First-principles data

- clean Cu2O(111), Al atom (in CH3AlCl; bonded to C and Cl, and to 2 O of the surface) of reacted AlMe2Cl (split into CH3AlCl (on Cu and O) and CH3O (with O from the slab, with no bond to the surface)), adsorbed at an areal density of 0.81/nm²: r2SCAN ΔSCF on r2SCAN+rVV10 geometries (remark: its lab check passed, but had no case like this; another termination may be more stable; the surface is metastable, as it has a lower form; its calibration, in a metal, may not carry over; other products may be lower) Al 2p3/2 binding energy (referenced to the vacuum level of the adsorbate-free surface, calibrated to one measured line) 79.39 eV
- C [Fd-3m], cerium on a lattice site, charge state q = 0: r2SCAN + T-matrix (remark: not checked against measurements) f_res,min from the phonon scattering phase shifts, sharp or broad resonance 3.9 THz
- diffusion of the interstitial F along the coincidence interface of tetragonal MoSi2(110) with Si-terminated 3C-SiC(111), 4:9 coincidence cell, rotation angle 0.1°, SiC strained by -2% and -2.3%: RPBE (remark: the same calculation in r2SCAN missed its lab check; an idealized interface) barrier height for diffusive migration along [-111] 1.57 eV, in-plane diffusion barrier ⊥ [-111] 1.65 eV, migration barrier along the easiest direction, referenced to bulk 1.28 eV, migration barrier in the easiest direction minus the bulk's, plus the segregation energy -3.02 eV
- GaAs(110), outermost Ga atoms each bonded to one OH, outermost As atoms each bonded to one H, reaction O-H* + TiCl4 → O-TiCl3* + HCl (first ligand exchange), surface cell area 1.35 nm²: transition-state theory on RPBE//r2SCAN+rVV10 (remark: r2SCAN+rVV10 missed its lab check on barriers; a lower path may exist) log10 of the gas-surface reaction rate in s⁻¹ per free site at a reactant gas pressure of 1 Torr and 400 °C -3.4
- W [Pm-3n], vacancy-mediated migration of zinc, W-site substitutional–vacancy pair, vacancy also on the W site: optB86b-vdW on r2SCAN geometries (remark: not checked against measurements) migration energy for three-dimensional diffusion 2.80 eV, peak energy of the highest impurity–vacancy exchange step, measured from the most strongly bound impurity–vacancy pair 1.34 eV, binding energy of the solute–vacancy pair (positive values mean binding) 0.18 eV
- RuSi [Pm-3m], iodine interstitial defect, energetically most favorable site, I dislodges Si and takes its place, 8 Ru and 7 Si around I, host Si moved off regular sites, for HI decomposing to dissolved I and free H2: DFT (r2SCAN) (remark: not checked against measurements; the small cell strains the interstitial, raising its energy) heat of solution without zero-point correction 12.56 eV, ZPE-corrected solution energy 12.58 eV
- polar o-phase (Pca21) Hf0.5Zr0.5O2 (010) film with 6 layers of metal ions and vacuum on both sides, polar axis c, Hf and Zr in alternate planes, 2×1 cell, bare, doped with 2 N for O and 1 O vacancy per 53 Å² cell, dopants in the outermost cation layer: r2SCAN+rVV10 (remark: not checked against measurements; the k-mesh can miss a band edge) ionization potential (IP) at the face nearest the dopants 7.24 eV, ionization energy at the surface far from the dopants 7.92 eV, dopant-side electron affinity 3.49 eV, depth of the conduction band minimum below the vacuum level of the far face 4.17 eV, calculated band-gap energy (counting any surface states) 3.75 eV
- glassy In2O3, 72 In atoms, undefected host, quenched structure no. 6: r2SCAN with semicore states (remark: such values missed their lab check, which had only other elements; a learned potential made the glass) mean absolute ¹¹⁵In quadrupolar coupling constant C_Q over all sites 207 MHz, mean absolute ¹¹⁵In quadrupolar coupling constant C_Q over the 3 sites coordinated by 4 O atoms 252 MHz, mean absolute ¹¹⁵In quadrupolar coupling constant C_Q over the 25 sites coordinated by 5 O atoms 226 MHz, mean absolute ¹¹⁵In quadrupolar coupling constant C_Q over the 43 sites coordinated by 6 O atoms 194 MHz
- F on O's site in amorphous In-Ga oxide (In:Ga = 1:5): DD-PBE0 (remark: a learned potential made the glass; not checked against measurements) σ(ΔE_rxn) over sites for filling V_O from ½F2 (q = +2 → +1, EF = EC) 0.78 eV
- monoclinic HfO2 [P21/c], oxygen–hafnium divacancy, O site in a shell of 3 Hf, mean radius 2.08 Å, charge states -2 and -3 with net moments of 0 μB and 1 μB respectively, the -3 state being metastable: HISS + one-dimensional multiphonon theory with HSE06 coupling (remark: such values missed their lab check badly, and real capture can be far faster) electron-capture cross section of the -2 charge state at 300 K, direct multiphonon process 5.9e-21 cm²
- amorphous In-Ga mixed oxide with a molar In-to-Ga ratio of 1:2, O atom (neighbours Ga at 1.90 Å (which has 4 O), In at 2.21 Å (5 O), In at 2.21 Å (6 O), In at 2.44 Å (4 O); 3.49 Å from the defect) at an O vacancy holding one H (charge 0; as H on metal; the missing O was bonded to 1 In and 2 Ga; nearest metals Ga at 1.7 Å, In at 2.1 Å, Ga at 2.4 Å, In at 3.0 Å and Ga at 3.6 Å): HSE06 on r2SCAN geometries (remark: not checked against measurements; a learned potential made the glass; it may ionize in a larger cell; this form is never the stable one in HSE06) isotropic component of the ¹⁷O hyperfine tensor -127 MHz, ¹⁷O hyperfine principal value (smallest in magnitude) -111 MHz, principal ¹⁷O HFCC (middle in magnitude) -113 MHz, principal ¹⁷O hyperfine coupling constant of largest magnitude -158 MHz
- atomic F adsorbed on Al/Cu-terminated θ-CuAl2(101): detailed balance with unit sticking on optB88-vdW//rev-vdW-DF2 (remark: the same calculation in rev-vdW-DF2 missed its lab check on binding energies) common logarithm of the desorption rate coefficient k_des in s⁻¹ at 200 °C -43.5, common logarithm of the desorption rate coefficient k_des in s⁻¹ at 300 °C -33.4, common logarithm of the desorption rate coefficient k_des in s⁻¹ at 400 °C -26.4
- a-InGaZnO (In:Ga:Zn = 5:1:6), O atom (neighbours Zn at 1.92 Å (which has 3 O), Zn at 1.94 Å (4 O), Zn at 2.00 Å (4 O), In at 2.10 Å (5 O); 3.43 Å from the defect) at interstitial H (charge -1; as H on metal; nearest metals Zn at 1.6 Å, Zn at 1.9 Å, In at 2.0 Å, Zn at 2.2 Å and In at 3.4 Å): HSE06 ΔSCF on r2SCAN geometries (remark: not checked against measurements; a learned potential made the glass; usually not the lowest form at this charge; without the cell's charged background, about 0.2 eV higher per unit of positive charge) O 1s core-level binding energy shift relative to the O average in the defect-free film 0.84 eV
- a CuInP2S6-type monolayer of AgAlP2Se6, relaxed from a polar start, dipole pointing up: DFT-LDA (remark: the same calculation in r2SCAN+rVV10 missed its lab check; it has no polar well) mobile-cation height above the midplane 0.000 Å
- amorphous Ga-Zn mixed oxide with a molar Ga-to-Zn ratio of 5:1, O atom (bonded to 3 Ga; 3.65 Å from the defect) at an O vacancy holding one H (charge -1; as H on metal; the missing O was bonded to 3 Ga; nearest metals Ga at 1.6 Å, Ga at 1.7 Å, Ga at 2.2 Å, Ga at 3.2 Å and Ga at 3.3 Å): DFT (r2SCAN) (remark: such values missed their lab check; a learned potential made the glass; metals trap two of the electrons) ¹⁷O quadrupolar coupling constant C_Q 5.80 MHz, quadrupolar asymmetry 0.42
- amorphous In-Zn mixed oxide with a molar In-to-Zn ratio of 1:3, O atom (bonded to 3 Zn at 1.90 to 1.96 Å), undefected host, quenched structure no. 6: r2SCAN with semicore states (remark: such values missed their lab check; a learned potential made the glass) ¹⁷O quadrupolar coupling constant C_Q -1.90 MHz
- initially bare GaN(10-10), after adsorbing 8.1 H per nm², reaction 1/2 H2(g) → H(surface), 0.99 nm² cell: rev-vdW-DF2//r2SCAN+rVV10 (remark: not checked against measurements) average reaction energy from zero to this coverage -0.89 eV, mean ΔE_rxn from 6.1 nm⁻² up to this coverage -0.92 eV
- CH3N(CH3)CHCH* dissociation to N(CH3)2* + C2H2* on NiAl(100)-Al: optB88-vdW//rev-vdW-DF2 (remark: the same calculation in rev-vdW-DF2 missed its lab check) ETS − EIS, with the adsorbed reactant as initial state 0.51 eV
- Si(100)-(2×1) with a monolayer of hydrogen (one H on every dimerized Si), reaction Si-H* + SiH2Me2 → Si-SiHMe2* + H2 (ligand exchange on a hydrogen-ended surface), 1.18 nm² surface cell: HSE06-D3(BJ)//r2SCAN+rVV10 (remark: not checked against measurements) Ea (from the adsorbed state) 2.22 eV, ΔETS (vs. separated reactants) 1.82 eV, reverse barrier height measured from the adsorbed product state 2.25 eV, overall energy barrier including desorption (largest rise from any state to a subsequent one) 2.22 eV
- monoclinic Ga2O3, hydrogen interstitial defect next to a gallium vacancy defect, Ga site in a shell of 4 O, mean radius 1.84 Å, charge states -1 and -2 with net moments of 1 μB and 0 μB respectively, the -2 state being metastable: DD-r2SCAN (remark: such barriers missed their lab check, and real ones can be far lower) electron capture barrier Eb (classical, CCD, initial charge state q = -1) 0.23 eV, nonradiative electron capture barrier in the Marcus approximation, charge state -1 before capture 0.23 eV
- amorphous InGaZnO4 with 6.9 OH per nm², band of the rock of CH3 bonded to Si (the higher in wavenumber of 2 such; 2 modes per cell) at the reacting site after the step O-H* + O-SiMe2(NMe2)* → (O)2SiMe2* + HNMe2 (earlier: SiMe2(NMe2)2 binds at O-H and loses NMe2 as HNMe2), 1.2 nm² cell: DFT (PBEsol) (remark: such values missed their lab check in r2SCAN+rVV10; one small patch, and a learned potential made the glass; the product may have lower forms) intensity-weighted mean harmonic frequency 802 cm⁻¹
- bare α-Al2O3(0001), O atom (bonded to C and Ti) of intact adsorbed Ti(OMe)4, coverage 0.73 per nm²: r2SCAN ΔSCF on r2SCAN+rVV10 geometries (remark: its lab check passed, but had no case like this) O 1s binding energy (referenced to the vacuum level of the adsorbate-free surface, calibrated to one measured line) 536.40 eV, O 1s BE shift from the substrate signal 1.06 eV, O 1s XPS shift due to initial-state effects, measured from the substrate's own peak 1.41 eV, final-state (screening) contribution to the O 1s binding energy shift from the substrate line -0.35 eV
- short-circuited NbN(001)/Hf0.5Zr0.5O2(001)/NbN(001) heterostructure with Hf0.5Zr0.5O2 in the polar orthorhombic phase (Pca2_1), 8 cation layers, ordered alloy, rock-salt NbN strained to match the film, abrupt interfaces, single domain, polarization referenced to cubic fluorite: TASK on r2SCAN+rVV10 geometries (remark: the same calculation in r2SCAN+rVV10 missed its lab check; the electrode is strained by up to 6.6%; includes any change in the interface's bonding) change in electron barrier height on polarisation reversal (pointing away from the electrode minus towards it) 1.26 eV
- CH3CH2I* decomposition to CH3CHI* and H* on the (110) face of molybdenum carrying 2.3 acetylacetonate groups per square nanometer, 1.75 nm² cell, acac: acetylacetonate: RPBE//rev-vdW-DF2 (remark: the layer has a lower arrangement that the search missed; any barrier to entering the layer is left out) ETS − E(gas-phase reactant) 1.74 eV